We ran r2SCAN+rVV10 on amorphous C71H17Si12 at 2.137 g/cm³ (remark: a learned potential made the glass) and found that its E is 170 GPa, its average CN is 3.32, its mean nearest-neighbour bond distance is 1.609 Å, its formation energy is 0.372 eV per atom and its p is 1.3 GPa. We ran r2SCAN+rVV10 on amorphous C58H42 at 1.477 g/cm³ (remark: a learned potential made the glass) and found that its E is 56.3 GPa, its average CN is 3.23, its mean nearest-neighbour bond distance is 1.432 Å, its formation energy is 0.110 eV per atom and its p is 0.94 GPa. When SiNOH glass (atomic ratio Si:N:O:H = 30:37:6:27, mass density 2.627 g cm⁻³) is calculated with r2SCAN+rVV10 (remark: a learned potential made the glass), the E is 156 GPa, the mean nearest-neighbour bond distance is 1.742 Å, the formation energy is -0.926 eV per atom and the p is 4.0 GPa. When SiC₀.₀₅₃ glass (mass density 2.349 g cm⁻³) is calculated with r2SCAN+rVV10 (remark: a learned potential made the glass), the E is 124 GPa, the mean nearest-neighbour bond distance is 2.314 Å, the formation energy is 0.277 eV per atom and the p is 0.22 GPa. We ran r2SCAN+rVV10 on SiN:H glass (84 at.% Si, 8 at.% N and 8 at.% H, mass density 2.337 g cm⁻³) (remark: a learned potential made the glass) and found that its E is 117 GPa, its average CN is 3.92, its mean nearest-neighbour bond distance is 2.278 Å, its formation energy is 0.117 eV per atom and its p is 0.38 GPa. When SiN₀.₄₂₉ glass (mass density 2.685 g cm⁻³) is calculated with r2SCAN+rVV10 (remark: a learned potential made the glass), the E is 167 GPa, the average CN is 3.71, the mean nearest-neighbour bond distance is 2.060 Å, the formation energy is -0.363 eV per atom and the p is 0.46 GPa. When AsTeSe glass (atomic ratio As:Te:Se = 5:75:20) is calculated with r2SCAN+rVV10 (remark: a learned potential made the glass), the E is 17.3 GPa, the average CN is 2.25, the mean nearest-neighbour bond distance is 2.732 Å and the formation energy is 0.109 eV per atom. We ran r2SCAN+rVV10 on C:H glass (79 at.% C and 21 at.% H, mass density 2.171 g cm⁻³) (remark: a learned potential made the glass) and found that its E is 248 GPa, its average CN is 3.27, its mean nearest-neighbour bond distance is 1.472 Å, its formation energy is 0.377 eV per atom and its p is 2.2 GPa. We ran r2SCAN+rVV10 on SiC₁.₀₅₃N₀.₅₇₉ glass (mass density 2.234 g cm⁻³) (remark: a learned potential made the glass) and found that its E is 157 GPa, its average CN is 3.36, its mean nearest-neighbour bond distance is 1.785 Å, its formation energy is 0.0214 eV per atom and its p is -5.1 GPa. When SiC:H glass (38 at.% Si, 38 at.% C and 24 at.% H, mass density 1.773 g cm⁻³) is calculated with r2SCAN+rVV10 (remark: a learned potential made the glass), the E is 93.6 GPa, the mean nearest-neighbour bond distance is 1.901 Å, the formation energy is 0.147 eV per atom and the p is -2.8 GPa. We ran r2SCAN+rVV10 on amorphous C55Si25H20 at 2.647 g/cm³ (remark: a learned potential made the glass) and found that its E is 248 GPa, its mean nearest-neighbour bond distance is 1.778 Å, its formation energy is 0.286 eV per atom and its p is 6.4 GPa. We ran r2SCAN+rVV10 on BN:H glass (40 at.% B, 29 at.% N and 31 at.% H, mass density 2.009 g cm⁻³) (remark: a learned potential made the glass) and found that its E is 154 GPa, its average CN is 3.70, its mean nearest-neighbour bond distance is 1.545 Å, its formation energy is -0.577 eV per atom and its p is 4.7 GPa. We ran r2SCAN+rVV10 on amorphous Si72H23N5 at 2.150 g/cm³ (remark: a learned potential made the glass) and found that its E is 85.5 GPa, its average CN is 3.93, its mean nearest-neighbour bond distance is 2.282 Å, its formation energy is 0.128 eV per atom and its p is 1.9 GPa. When SiC₀.₃₁₆ glass (mass density 2.331 g cm⁻³) is calculated with r2SCAN+rVV10 (remark: a learned potential made the glass), the E is 138 GPa, the mean nearest-neighbour bond distance is 2.171 Å, the formation energy is 0.294 eV per atom and the p is -5.0 GPa. We ran r2SCAN+rVV10 on amorphous Ge50In20Te30 (remark: a learned potential made the glass) and found that its E is 49.3 GPa, its average CN is 3.63 and its formation energy is -0.0153 eV per atom. When SiB₅.₃₃₃C₀.₃₃₃ glass (mass density 1.911 g cm⁻³) is calculated with r2SCAN+rVV10 (remark: a learned potential made the glass), the E is 158 GPa, the average CN is 5.26, the mean nearest-neighbour bond distance is 1.857 Å, the formation energy is 0.369 eV per atom and the p is -5.5 GPa.